v2-sregTM run on AlRu2MoN4 (P3m1) finished: computed band-gap energy = 0.00 eV
LDA (VWN) run on GaO (Imm2) finished: computed band-gap energy = 1.27 eV